Compound; Symmetry; Case; Theory; Result; measured
Bi12SnO20; I23; substitutional Cr impurity at the Bi site; the study of a defect (r2SCAN, along one configuration coordinate); "width of the defect's emission band at half its height, at 300 K 0.66 eV; defect's Huang-Rhys factor 22.5"; -
Y2HfO5; Cmcm; -; r2SCAN; "density 5.85 g/cm³; energy above competing phases 51 meV/atom; cohesive energy 7.43 eV/atom"; -
RuIr3 (111) surface; I4/mmm; -; r2SCAN; surface energy 2.96 J/m2; -
TaPd4Au4; I4/mmm; -; r2SCAN; bulk modulus 177 GPa; -
cesium hexafluorobismuthate (CsBiF6); R-3; -; r2SCAN; magnetic moment 0.00 μB/atom; -
ordered FeGe0.5Si0.5 (001) surface; P4/mmm; -; the study of adsorption in HSE06 (starting from r2SCAN's structures); adsorption energy of H by HSE06 -0.28 eV; -
In31PSe32S16; Cm; -; HSEsol; calculated band gap 1.70 eV; -
Ca7Mg(O2)8; P1; -; r2SCAN0; "calculated least direct gap 6.65 eV; density 3.25 g/cm³; energy above competing phases 78 meV/atom"; -
AgAl3As2Te2; P-4m2; -; HSE06; "calculated least direct gap 1.63 eV; calculated band gap with spin-orbit coupling 1.47 eV"; -
Ta2Cu; I4/mcm; -; r2SCAN; formation energy 0.03 eV/atom; -
L11 PdAg (01-12) surface; R-3m; -; r2SCAN; "adsorption energy of H2O by r2SCAN -0.33 eV; adsorption energy of NH3 by r2SCAN -0.70 eV; adsorption energy of H2O less that of NH3 by r2SCAN 0.374 eV"; -
ZnIn2GeN4; Pc; -; r2SCAN+rVV10; formation energy -0.25 eV/atom; -
inverse spinel zinc orthostannate; Imma; -; HSE06; "calculated least direct gap 2.86 eV; density 6.39 g/cm³; energy above competing phases 19 meV/atom"; Zn2SnO4 (spinel, Fd-3m): density = 6.393 g/cm³ (X-ray density)
NaGeSbO5; C2/c; -; the study of doping limits (r2SCAN+rVV10, against HSE06's band edges); "n-type doping limit below the conduction-band bottom -0.13 eV; p-type doping limit above the valence-band top 1.29 eV"; -
KSrP; Pnma; -; HSE06; formation energy -0.82 eV/atom; -
Hf3SnN2; P63/mmc; -; r2SCAN; volume 14.8 Å³/atom; -
Mg24Ni7MnO32; Pm-3m; -; r2SCAN+U; magnetic moment 0.05 μB/atom; -
TlSmF4; Pnma; -; r2SCAN; "shear modulus 24 GPa; Young's modulus 64 GPa"; -
Sb4As2Se3; C2/m; -; HSE06; calculated band gap 0.07 eV; -
Ga2Si2O7; P21/c; -; an optimally tuned hybrid (PBE-based, with a spin-orbit correction); calculated excess of the least direct gap over the band gap, by the optimally tuned hybrid 0.03 eV; -
orthorhombic nickel monosilicide (011) surface; Pnma; no spin; r2SCAN; work function 4.80 eV; NiSi (Pnma): work function = 4.84 eV (approximate value)
Ti2ON2; P1; -; r2SCAN; formation energy -2.13 eV/atom; -
Ca2Zr3O8; C2/m; -; SCAN; formation energy -3.60 eV/atom; -
wurtzite-stannite Cu2MgSiSe4; -; -; the study of doping limits (r2SCAN, against HSE06's band edges); "n-type doping limit below the conduction-band bottom 1.26 eV; p-type doping limit above the valence-band top 0.09 eV"; -